α-cristobalite SiO2(101) with 4.9 single silanols per nm², reaction O-SiHCl2* + H2O2 → O-SiCl2(OH)* + H2O (oxidant's insertion; following O-H* + SiHCl3 → O-SiHCl2* + HCl; the grafted Si is bonded to one O of the surface), 1.63 nm² cell by transition-state theory on r2SCAN+rVV10 (remark: not checked against measurements; a lower path may exist) -> log10 of the rate of crossing the barrier in s⁻¹ (from the gas at 1 Torr, per free site, 100 °C) -0.1, log10 of the rate of crossing the barrier in s⁻¹ (from the gas at 1 Torr, per free site, 200 °C) 0.1, log10 of the rate of crossing the barrier in s⁻¹ (from the gas at 1 Torr, per free site, 300 °C) 0.2, log10 of the rate of crossing the barrier in s⁻¹ (from the gas at 1 Torr, per free site, 400 °C) 0.3, log10 of the rate constant of crossing the barrier in s⁻¹ (from the adsorbed state, 100 °C) 2.2, log10 of the rate constant of crossing the barrier in s⁻¹ (from the adsorbed state, 200 °C) 4.2